a vacuum-separated ZrO₂ (101) slab containing 8 cation planes and constructed from the non-centrosymmetric orthorhombic structure (space group Pca2_1) (polar axis along c, 1 H₂O adsorbed on each surface per 37 Å² cell) was studied in r2SCAN+rVV10 (remark: not checked against measurements; it may have no barrier to the lower form; only metastable), where its deviation of the cation interplanar spacing d_7,8 from its bulk value (planes indexed from the surface with positive polarization charge) equals -8.8 %.